ωB97M-V/SMD//B3LYP-D4 with no outer waters run on uncharged aqueous species [TiF₂(OH)(H₂O)₃], oct., spin mult. 2 finished: Wiberg bond index (WBI) between Ti and F = 0.61, Wiberg bond index (WBI) between Ti and the hydroxo ligand = 0.69, minimum Ti–water Wiberg bond order = 0.20, highest Wiberg bond index (WBI) between Ti and a coordinated water molecule = 0.32
HISS + one-dimensional multiphonon theory with HSE06 coupling run on 3C-SiC (F-43m), Ga on Si's site, net spin 1 μB at charge 0 and 0 μB at charge -1 (remark: other routes probably dominate; such values missed their lab check badly, and real capture can be far faster) finished: electron capture cross section by direct multiphonon emission at 300 K for the defect in charge state 0 = 3.7e-24 cm²
ωB97M-V/SMD//B3LYP-D4 run on cleavage of the Y–O bond by HCl in water for the YCl₂(H₂O)-OY(OH)₂(H₂O) cluster model of Y₂O₃, 3 extra explicit H2O, [etchant] = 1 M (pre-associated), not the lowest path found, metal first coordinates the incoming group (remark: this method missed its lab check; the metal has fewer neighbors than in many solids, so may react far more easily than its film; the metal may hold too few waters; ωB97M-V's barriers on metals are below measured ones; forms with a further bridge, which can be much lower, were left out) finished: Gibbs free energy barrier at 25 °C (largest rise from the reactants or any preceding minimum) = 63.0 kJ mol⁻¹
ωB97M(2) with measured sublimation enthalpies run on reaction Ir(EtCp)(cod)(g) + 26/5 N2H4(g) → Ir(s) + 52/5 HCN(g) + 13/2 H2(g) + 23/5 CH4(g), cod: 1,5-cyclooctadiene (remark: the same calculation in ωB97M-V missed its lab check) finished: Δ_rH(298 K) = 4.98 eV
r2SCAN ΔSCF on r2SCAN+rVV10 geometries run on surface-hydroxylated anatase TiO₂(001) (4.7 OH_t/nm²), surface Ti atom (bonded to 6 O; 1.5 Å below the adsorbate-free surface's top heavy atom) beside intact adsorbed MoO2Cl2, at a coverage of 0.78/nm² (remark: its lab check passed, but had no case like this; the real surface's full reconstruction is left out; its calibration, in a metal, may not carry over; less sure for a transition metal in a compound) finished: Ti 2p3/2 BE (vs. E_vac of the adsorbate-free surface, one-point calibration to experiment) = 463.36 eV
binary-encounter-Bethe (BEB) theory on G0W0 levels//ωB97X-D3(BJ) run on gaseous Bi(OtBu), name: (tert-butoxo)bismuth (remark: not checked against measurements) finished: electron energy at the ionization cross section maximum = 68 eV
HISS run on near-interface V_Ge in a SiO₂/Si₀.₇₅Ge₀.₂₅(001) stack (Si₀.₇₅Ge₀.₂₅ strained to the Si lattice), 6.1 Å into Si₀.₇₅Ge₀.₂₅ from interface no. 2, site having 1 Ge and 3 Si atoms as bonding partners (remark: one site in one model; a nearby site is lower; a lower state of another sort isn't counted; the same calculation in HSE06 missed its lab check) finished: thermodynamic charge-state transition energy (+1/0) from the valence band top of Si₀.₇₅Ge₀.₂₅ = 0.28 eV
ωB97X-D3(BJ) run on TS of the protolysis SnH₂(CH₃)₂(g) + H₂(g) → SnH₃(CH₃)(g) + CH₄(g), singlet PES finished: bond-forming H···C distance = 1.39 Å, forming-bond H-C Mayer BO = 0.37
PBEsol on HSE06 geometries run on silicon, Crᵢ–In_Si complex, charge state +1, S = 2, approximately Cs symmetry finished: combined contribution of all chromium atoms to the net spin magnetisation = 3.10 electrons, combined contribution of all indium atoms to the net spin magnetisation = 0.01 electrons, combined contribution of all silicon atoms to the net spin magnetisation = 0.89 electrons
HSE06 run on vanadium on In's site in free-standing monolayer InSe (remark: a hybrid suits the metal reservoir poorly; a lower bound, as the guest's own compounds aren't counted; not checked against measurements) finished: E_f (q = 0, In-rich, μ_V = μ(bcc V)) = 0.09 eV, E_f (q = 0, Se-rich, μ_V = μ(bcc V)) = -1.20 eV
optB88-vdW//rev-vdW-DF2 run on the reaction Co(Me-amd)2* → Co(Me-amd)* + Me-amd* on Si-terminated CoSi2(111) precovered with 2.0 Me-amd per nm², 1.49 nm² cell, Me-amd: N,N'-dimethylacetamidinate (remark: the same calculation in rev-vdW-DF2 missed its lab check on clean surfaces' barriers; the layer rearranges into a higher form than its reference, and a lower one may exist; no saddle was found on the path) finished: top of the proposed energy profile, referenced to the adsorbed reactant = 0.12 eV, barrier along the proposed path, relative to the gas-phase reactant = -2.64 eV
transition-state theory on HSE06-D3(BJ)//r2SCAN+rVV10 run on amorphous Ta2O5 with 4.7 OH per nm², reaction O-Ti(OiPr)3* + H2O → O-Ti(OH)(OiPr)2* + iPrOH (co-reactant's ligand exchange; following O-H* + Ti(OiPr)4 → O-Ti(OiPr)3* + iPrOH; the grafted Ti is bonded to two O and one OH of the surface), 1.27 nm² cell (remark: r2SCAN+rVV10 missed its lab check on barriers; one patch of a glass that a learned potential made; the barrier may be largely the molecule's release from another site; the products lie above the transition state) finished: log10 k (s⁻¹) for barrier crossing from the adsorbed state, 300 °C = 5.4, log10 k (s⁻¹) for barrier crossing from the adsorbed state, 400 °C = 6.5
HSE06 run on baddeleyite-type hafnium oxide, V_O–S_O complex, charge -1, spin 1/2, on the O site with 3 Hf at a mean 2.08 Å and the O site with 3 Hf at a mean 2.08 Å, about C1 symmetry, nucleus: S with 4 Hf at 2.37 to 3.03 Å and 1 O at 2.72 Å, part of the defect, 2.37 Å from the atom with the most spin (remark: this charge is never the stable one; the isotropic part lacks core polarization) finished: ³³S A-tensor eigenvalue with the smallest absolute value = -1.83 MHz, principal component of A(³³S) with the second-largest magnitude = -3.50 MHz, ³³S A-tensor eigenvalue with the largest absolute value = -4.21 MHz
PW6B95-D3(BJ)//ωB97X-D3(BJ) run on initial complex formed between RhCl₃ and CH₃CH₂I in the gas phase before the oxidative-addition step that yields Rh(C₂H₅)Cl₃I, 2S+1 = 1 (remark: not checked against measurements; a ground state's spin is unsure) finished: enthalpy relative to the separated reactants at 298 K = -87.6 kJ mol⁻¹
r2SCAN run on strontium fluoride (#225), fluorite structure, (001)[110] shear, other stress components relaxed finished: small-strain shear modulus = 33 GPa
r2SCAN+rVV10//rev-vdW-DF2 run on elementary step (CH₃)₃CNH₂* → CH₃C(CH₂)(CH₃)NH₂* + H* over Mo(110) in the presence of 1.7 adsorbed PhEt molecules per nm², 1.75 nm² cell, PhEt: ethylbenzene (remark: the same calculation in rev-vdW-DF2 missed its lab check on clean surfaces' barriers; the layer rearranges into a higher form than its reference, and a lower one may exist; the search may have missed a lower arrangement of the layer; any barrier to entering the layer is left out) finished: transition-state energy relative to the gas-phase reactant = -0.34 eV